Computed values

alpha-Al₂O₃ in No. 167, aluminum-site gallium neighboring aluminum-site yttrium, charge +1, spin 1/2, about C1 symmetry, nucleus: Al with 6 O at 1.84 to 1.98 Å, 1.87 Å from the atom with the most spin / r2SCAN on HSE06 geometries / ²⁷Al CQ: -2.43 MHz / spin-up minus spin-down electron count in the atom's Voronoi cell: -0.007 electrons
wurtzite AlN, aluminum-site beryllium, charge 0, spin 1/2, about C3v symmetry, nucleus: Al with 4 N at 1.89 to 1.90 Å, 2.83 Å from the atom with the most spin / HSE06 / ²⁷Al CQ: 1.52 MHz / asymmetry parameter of the electric-field-gradient (EFG) tensor: 0.00 / spin-up minus spin-down electron count in the atom's Voronoi cell: -0.003 electrons / net s-electron spin within the atom's projector augmented-wave sphere: 0.001 electrons / l = 1 component of the spin population in the atom's PAW sphere: -0.002 electrons / d-projected spin magnetization within the atom's PAW sphere: -0.001 electrons